First-principles data

With r²SCAN+U, we obtain for Na2TlPuCl8 [P2/m] a mean Bader basin volume (Na) of 9.4 Å³, a mean Bader basin volume (Tl) of 18.2 Å³, a mean Bader basin volume (Pu) of 20.9 Å³ and a mean Bader basin volume (Cl) of 34.2 Å³.
Calculations on La2Pd4Ge3Sb [P-4m2] with r²SCAN yield a mean Bader basin volume (La) of 22.1 Å³, a mean Bader basin volume (Pd) of 20.5 Å³, a mean Bader basin volume (Ge) of 18.4 Å³ and a mean Bader basin volume (Sb) of 22.6 Å³.
With r²SCAN, we obtain for Rb2Ca2(SO4)3 [P213] a mean Bader basin volume (Rb) of 27.2 Å³, a mean Bader basin volume (Ca) of 11.9 Å³, a mean Bader basin volume (S) of 3.4 Å³ and a mean Bader basin volume (O) of 17.4 Å³.
With r²SCAN, we obtain for ordered IrGa0.5Al0.5 [Fm-3m] a mean Bader basin volume (Ir) of 20.3 Å³, a mean Bader basin volume (Ga) of 9.6 Å³ and a mean Bader basin volume (Al) of 4.3 Å³.
With r²SCAN, we obtain for CdPd2PtO6 [Cmmm] a mean Bader basin volume (Cd) of 13.6 Å³, a mean Bader basin volume (Pd) of 11.5 Å³, a mean Bader basin volume (Pt) of 16.8 Å³ and a mean Bader basin volume (O) of 10.4 Å³.
Calculations on La2YSb3 [C2/m] with r²SCAN+rVV10 yield a mean Bader basin volume (La) of 24.1 Å³, a mean Bader basin volume (Y) of 17.5 Å³ and a mean Bader basin volume (Sb) of 44.2 Å³.
With r²SCAN, we obtain for Pr3Sn5 [Cmcm] a mean Bader basin volume (Pr) of 23.5 Å³ and a mean Bader basin volume (Sn) of 31.4 Å³.
Calculations on CeMgSi2 [I41/amd] with r²SCAN yield a mean Bader basin volume (Ce) of 22.1 Å³, a mean Bader basin volume (Mg) of 8.2 Å³ and a mean Bader basin volume (Si) of 26.7 Å³.